crystal	case	method	remark	energy of the segregated solute minus that of the solute on a substitutional site in bulk IrAl [eV]
Σ5 (310)[001] symmetric tilt coincidence-site-lattice boundary in CsCl-type IrAl with Zn occupying the Ir site	Ir-site substitution at the loosest site, GB area per solute 0.85 nm²	r²SCAN	not checked against measurements	-0.69